Compound  Symmetry  Theory  Volume [Å³/atom]
tetragonal Ta3Mo4  I4/mmm, No. 139  PET-MAD-S 1.6 (machine-learned potential)  16.6
rhombohedral TaRuCu3Pt  R3m, No. 160  DFT (r2SCAN)  13.5